crystal & symmetry & case & theory & remark & result \\
\hline
RuTi & Pm-3m & dissolved Os, rich limits set by the pure elements or spontaneous vacancies, ignoring other compounds & PBEsol on r²SCAN geometries & the same calculation in r2SCAN missed its lab check; may not be converged with the cell's size; this route is in doubt & equilibrium activation energy Q for diffusion via Ti vacancies in the Ru-rich limit, measured from its lowest-energy site 6.25 eV; equilibrium activation energy Q for diffusion via Ti vacancies in the Ti-rich limit, measured from its lowest-energy site 10.78 eV \\
TiC & Fm$\bar{3}$m & solute Be atoms, rich limits set by the pure elements or spontaneous vacancies, ignoring other compounds & RPBE on r²SCAN geometries & the same calculation in r2SCAN missed its lab check; this route is in doubt & equilibrium activation energy Q for diffusion via Ti vacancies in the Ti-rich limit, measured from its lowest-energy site 8.69 eV; equilibrium activation energy Q for diffusion via Ti vacancies in the C-rich limit, measured from its lowest-energy site 7.55 eV \\
TiB$_{2}$ & P6/mmm & solute Ir atoms, rich limits set by the pure elements or spontaneous vacancies, ignoring other compounds & optB86b-vdW on r²SCAN geometries & the same calculation in r2SCAN missed its lab check; may not be converged with the cell's size; this route is in doubt & equilibrium activation energy Q for diffusion via Ti vacancies in the Ti-rich limit, measured from its lowest-energy site 10.33 eV; equilibrium activation energy Q for diffusion via Ti vacancies in the B-rich limit, measured from its lowest-energy site 6.65 eV \\
TiSi$_{2}$ & Fddd & solute Os atoms, rich limits set by the pure elements or spontaneous vacancies, ignoring other compounds & optB86b-vdW on r²SCAN geometries & the same calculation in r2SCAN missed its lab check & equilibrium activation energy Q for diffusion via Ti vacancies in the Ti-rich limit, measured from its lowest-energy site 7.95 eV; equilibrium activation energy Q for diffusion via Ti vacancies in the Si-rich limit, measured from its lowest-energy site 6.21 eV \\
TiSi & Pnma & dissolved Zr, rich limits set by the pure elements or spontaneous vacancies, ignoring other compounds & RPBE on r²SCAN geometries & the same calculation in r2SCAN missed its lab check & equilibrium activation energy Q for diffusion via Ti vacancies in the Ti-rich limit, measured from its lowest-energy site 6.29 eV; equilibrium activation energy Q for diffusion via Ti vacancies in the Si-rich limit, measured from its lowest-energy site 4.81 eV \\